Simulation summary

Ti2Sn in #139 by rev-vdW-DF2 -> lowest optical phonon at the zone centre (negative if imaginary) 176.4 cm⁻¹
NaBi2TaO6 in #146, (10-10) in-plane biaxial strain of +1.5% by PBEsol -> volume 14.5 Å³ per atom
InAsS3 in #12 by r2SCAN+D3(BJ) -> density 4.211 g/cm³, mean distance to the nearest neighbour 2.439 Å, lattice constant a 18.91 Å, lattice constant b 3.808 Å, lattice constant c 6.275 Å, β of the conventional cell 93.29 °
KNaCdSnS4 in I-4 by LDA (remark: doubtful: the cell and its end members may not have kept one structure) -> energy of mixing from K2CdSnS4 and Na2CdSnS4 in the I-4 structure -19.65 meV/atom